Simulation summary

r2SCAN+rVV10 run on adsorbed Pt monomer on compressively strained Ta(110) (3%, biaxial) (remark: not checked against measurements) finished: hopping diffusion barrier in the easiest direction = 0.654 eV